Simulation summary

Q: What does TASK on r2SCAN+rVV10 geometries give for a shorted FeCAP made of (001)-oriented Pca21 Hf0.5Zr0.5O2 and W(110) electrodes (8 cation layers thick, ordered alloy, bcc W strained to match the film, abrupt interfaces, single domain, polarization relative to cubic fluorite, 1/2 extra O per outermost cation at the top interface, P pointing away from that interface) (remark: not checked against measurements)?
A: The shift of the top interface's electron barrier from the stoichiometric interface's is 0.11 eV.

Q: What does TASK on r2SCAN+rVV10 geometries give for tetragonal (P4mm) BaTiO3(001) sandwiched between RuO2-terminated SrRuO3(001) electrodes under short-circuit conditions (17 cation planes thick, ending in BaO, cubic perovskite SrRuO3 strained to fit the film, abrupt single-domain model, with Ca in place of all the outermost cations at its top interface, polarized toward the top interface) (remark: not checked against measurements; sensitive to spin; sensitive to spin in the reference capacitor)?
A: The shift of the top interface's electron barrier from the stoichiometric interface's is 0.05 eV.